Calculated properties

r²SCAN+rVV10 predicts that the reaction Si-Si + HBr → Si-Br + H-Si of one molecule with one Si-Si bond in amorphous SiOₓ with x = 1.75 (modelled as Si40O70) (at one 2.32 Å bond picked as typical, with the attacked Si bonded to 3 O and 1 Si, and the leaving Si to 2 O and 2 Si at angles of 106°, 106° and 117° to the bond, with the molecule beside it, before it reacts) (remark: the glass is a bond-switching model) has an interatomic distance between the attacked and leaving silicon atoms of 2.33 angstrom, a distance between the attacked Si and the Br of the molecule of 3.29 angstrom, a r(Br_mol···H_transferred) of 1.43 angstrom and a d(Si_leaving–H_transferred) of 4.51 angstrom.